DFT results

VTl2F4 in I4/mmm, no. 139, ε_biax = +2.4% in the (001) plane, all other strains zero
functional: DFT (LDA)
D(E) averaged from about 0.2 eV below to about 0.2 eV above EF: 0.435 states/eV per atom
spin polarization P close to the Fermi level: 85.13 %
maximum local spin moment: 2.861 μB

Sn2Si2CGe3 in Amm2, no. 38, uniaxial [001] strain of -3%
functional: DFT-PBEsol
remark: doubtful: the k-mesh, or the interpolation on it, may be too coarse
D(E) averaged from about 0.2 eV below to about 0.2 eV above EF: 0.156 states/eV per atom

V7Cr in I4/mmm, +1.5% biaxial strain in the (001) plane
functional: DFT (LDA)
D(E) averaged from about 0.2 eV below to about 0.2 eV above EF: 1.643 states/eV per atom

PtGe in R-3m
functional: DFT-HSE06
D(E) averaged from about 0.2 eV below to about 0.2 eV above EF: 0.281 states/eV per atom
mean Fermi speed: 12.25 10⁵ m/s

Mo3C2 in R-3c
functional: DFT-r2SCAN
D(E) averaged from about 0.2 eV below to about 0.2 eV above EF: 0.715 states/eV per atom

Ti2V2Au in I4/mmm
functional: GAM
D(E) averaged from about 0.2 eV below to about 0.2 eV above EF: 1.145 states/eV per atom

Sn2Ge5C in Cmm2, no. 35, biaxially strained by +1.6% in the (100) plane
functional: SOGGA
D(E) averaged from about 0.2 eV below to about 0.2 eV above EF: 0.201 states/eV per atom
E(ε) − E(0): 3.977 meV/atom
⟨σ∥⟩ (tension positive): 1.705 GPa

VPt3 in Pm-3m, +1% uniaxial strain along [111]
functional: DFT-HSE06
D(E) averaged from about 0.2 eV below to about 0.2 eV above EF: 0.461 states/eV per atom
spin polarization P close to the Fermi level: 50.73 %
maximum local spin moment: 1.940 μB
E(ε) − E(0): 1.555 meV/atom
σ (uniaxial, tension positive): 3.422 GPa
experiment: unstrained VPt3 (phase not stated): ordered moment = 1 μB (for V, 1.7 K, atomically ordered)

Co2SnGe2 in P-3m1, no. 164
functional: HSEsol
D(E) averaged from about 0.2 eV below to about 0.2 eV above EF: 0.348 states/eV per atom

CdCuOS in P4/nmm, +1.5% biaxial strain in the (100) plane, other dimensions held
functional: TM
D(E) averaged from about 0.2 eV below to about 0.2 eV above EF: 0.244 states/eV per atom

ordered TaZr0.5Ti0.5N2 in Cmmm, no. 65, same cell size and shape as Hf2ZrTiN4
functional: r2SCAN-L
remark: doubtful: the k-mesh, or the interpolation on it, may be too coarse
D(E) averaged from about 0.2 eV below to about 0.2 eV above EF: 0.424 states/eV per atom

La3CoSn in Pm-3m
functional: DFT-r2SCAN
D(E) averaged from about 0.2 eV below to about 0.2 eV above EF: 0.670 states/eV per atom